First-principles data

crystal	system	theory	remark	result
amorphous InGaZnO4	Zn atom (bonded to 4 O; 2.69 Å from the defect) at an O vacancy (charge 0; the missing O was bonded to 1 Ga and 3 Zn; nearest metals Ga at 1.5 Å, Zn at 1.5 Å, Zn at 2.6 Å, Zn at 2.7 Å and Ga at 3.6 Å)	HSE06 on r2SCAN geometries	such values missed their lab check; a learned potential made the glass; the sign means little, as η is near 1	C_Q (e²qQ/h) of ⁶⁷Zn 28.3 MHz
Cp ligand loss from Al(N(CH3)2)2(Cp)* to give Al(N(CH3)2)2* and adsorbed Cp on the Al/Sc-terminated (111) surface of Al3Sc	-	optB88-vdW//rev-vdW-DF2	the same calculation in rev-vdW-DF2 missed its lab check	forward barrier Ea,fwd, referenced to the adsorbed reactant 0.30 eV; TS energy vs. gas-phase reactant -1.96 eV
vacuum-separated HfO2 (-111) slab containing 6 cation layers and constructed from the monoclinic structure (space group P21/c)	bare, doped with 1 Ti for Hf per 44 Å² cell, dopants in the second cation layer	r2SCAN on r2SCAN+rVV10 geometries	the same calculation in r2SCAN+rVV10 missed its lab check	dopant segregation energy from the center of the film (negative when segregation is favored) 0.025 eV per Ti
amorphous In-Ga oxide (In:Ga = 1:5)	Ga atom (neighbours O at 1.91, 1.92, 2.02, 2.09 and 2.25 Å; H at 1.66 Å; nearest metal Ga at 3.02 Å; 1.66 Å from the defect) at interstitial H (charge -1; as H on metal; nearest metals Ga at 1.7 Å, In at 2.3 Å, Ga at 2.5 Å, In at 2.8 Å and In at 3.1 Å)	HSE06 on r2SCAN geometries	such values missed their lab check; a learned potential made the glass; usually not the lowest form at this charge	nuclear quadrupole coupling constant C_Q of ⁷¹Ga 30.7 MHz; electric-field-gradient (EFG) asymmetry η 0.59
CH3CH2CHC/Ni(111)	-	r2SCAN+rVV10//rev-vdW-DF2	the same calculation in rev-vdW-DF2 missed its lab check	formation energy referenced to gas-phase CH4 and H2 3.37 eV
amorphous 1:1:2 indium-gallium-zinc oxide	In atom (bonded to 6 O at 2.12 to 2.27 Å), defect-free, quenched sample 5	LAK on r2SCAN geometries	such values missed their lab check, which had only other elements; a learned potential made the glass; the sign means little, as η is near 1	indium-115 quadrupolar coupling C_Q -198 MHz
4H-SiC(0001), with one OH on each top Si atom	Cl atom (in Cl3Hf; bonded to Hf; one of 3 alike) of the adsorbed product of the step O-H* + HfCl4 → O-HfCl3* + HCl, coverage 1.02 per nm²	r2SCAN ΔSCF on r2SCAN+rVV10 geometries	its lab check passed, but had no case like this; an idealized termination; the product may have lower forms	Cl 2p3/2 core-electron binding energy (CEBE) from the adsorbate-free substrate's vacuum level on a scale anchored to one measured line 203.27 eV
hydroxylated monoclinic HfO2(-111), with 2.3 terminal OH and 2.3 bridging OH per nm²	band of the scissor of CH2 bonded to C and S (one mode per cell) at the reacting site after the step OH* + EtSH → SEt* + H2O, 1.3 nm² cell	rev-vdW-DF2	such values missed their lab check in r2SCAN+rVV10; the product may have lower forms	ν̃_harm 1420 cm^-1
amorphous SiO2 with 4.1×10¹⁴ OH/cm²	reaction Mo(cht)(CO)3 → Mo(cht)(CO)2* + CO (Mo(cht)(CO)3 = tricarbonyl(cycloheptatriene)molybdenum) at a full inhibitor layer of bis(dimethylamino)dimethylsilane (bound by SiMe2(NMe2)2 + H* → SiC4H12N* + C2H7N; 2.1 per nm²), less one molecule per cell,, 1.45 nm² cell	HSE06-D3(BJ)//r2SCAN+rVV10	not checked against measurements; one patch of a glass that a learned potential made; the reference layer relaxed to a lower form; the separated products may be too high; the slab has a lower form	reaction energy to the fully separated products, referenced to the separated reactants 1.36 eV
appearance of Cl⁺ from gaseous RhCl(CO)2 under electron impact (co-products: Rh(CO)2 + 2 e⁻)	-	r2SCAN-D4//ωB97X-D3(BJ)	not checked against measurements	reaction threshold energy from thermochemistry at 0 K 16.85 eV
C(0001) (graphite)	one impact of a neutral 5 eV Ar atom, incident at 45° from the normal, on a line that passes 1.90 Å from C at the top and 1.47 Å from C at the top, slab at 0 K	r2SCAN molecular dynamics	the total energy wasn't well conserved; one trajectory, not a mean	highest recoil energy among the slab's carbon atoms 0.32 eV
polar orthorhombic (Pca21) Hf0.5Zr0.5O2 with Ca on 3.12% of the cation sites and compensating vacancies on 1.56% of the O sites	(001) film at 0% biaxial strain, one quasi-random Zr16Hf15CaO63 cell, single domain, axis 1 the long one and 3 along the polarization as counted from fluorite	DFT-r2SCAN	not checked against measurements	elastic modulus C11 357 GPa; elastic modulus C22 387 GPa; elastic modulus C33 387 GPa; elastic modulus C23 128 GPa; elastic modulus C13 109 GPa; elastic modulus C12 140 GPa